Calculated properties

low-density a-InGaZnO4 (ρ = 5.53 g/cm³), O atom (bonded to 2 In, 1 Ga and 1 Zn; 2.46 Å from the defect) at an O vacancy holding two H (charge 0; as two H on metals; the missing O was bonded to 4 In; nearest metals In at 2.1 Å, In at 2.3 Å, In at 2.3 Å, In at 2.5 Å and Zn at 3.5 Å)
functional: r2SCAN meta-GGA
remark: such values missed their lab check; a learned potential made the glass; the structure isn't a minimum in HSE06
¹⁷O quadrupolar coupling constant C_Q: 2.45 MHz
EFG asymmetry parameter η: 0.15